Calculated properties

monoclinic LaYTl$_{2}$Te$_{3}$S (Pm); vdW-DF-cx (remark: doubtful: it includes the strain energy of another functional's geometry); mixing energy relative to LaYTl$_{2}$S$_{4}$ and LaYTl$_{2}$Te$_{4}$ in the P2/m structure: 26.01 meV atom⁻¹